First-principles data

PET-OMat-S (machine-learned potential) gives S1 Se1 Zn2 (P63mc) (ε_biax = +3% in the (0001) plane) a cell volume per atom of 22.9 Å3/atom. LDA gives Mo7 Ti1 (C2/m) a cell volume per atom of 15.0 Å3/atom. r²SCAN+rVV10 predicts that Ga1 In1 Se1 Te1 (P-3m1) (ε_biax = -1% in the (0001) plane) has a cell volume per atom of 29.5 Å3/atom. PBE predicts that LaPd2 (P6/mmm) has a cell volume per atom of 22.8 Å3/atom.